DFT results

Q: What does ωB97M-V/SMD//B3LYP-D4 give for the third transition state in the aqueous cleavage of the Ga-O bond of Ga(OH)2(H2O)-OSn(OH)3 (a cluster model of an oxide of In, Ga, Zn or Sn, such as IGZO or ITO) by HF2⁻ (3 further explicit waters, etchant at 1 mol/L, a path on which the metal first binds the new group; at this point: Ga-O breaks)?
A: The Ga-O WBO (bond to leaving group) is 0.13, the IAO net charge q(Ga) of the central atom is 1.40 e and the charge of the departing O atom in the intrinsic atomic orbital basis is -0.89 e.